formula  system  theory  max. C restoring force [eV/Å]  C rise at F_max [Å]  emission angle with respect to the normal at the moment the carbon escapes the surface [deg]  kinetic energy of C parallel to the surface at the moment of escape [eV]  total kinetic energy of the slab atoms at the moment the C comes clear [eV]  maximum slab-atom displacement d_max as the C clears the surface [Å]
freestanding graphene  recoil ejection of C from the surface, kick 25° from the outward normal at a random open azimuth to the C atom, which has 3 C-C bonds to the surface and is outermost, 3.91 nm² cell at 0 K, one trajectory after a recoil of 22.07 eV  r2SCAN molecular dynamics  8.37  1.08  22  0.31  2.51  0.85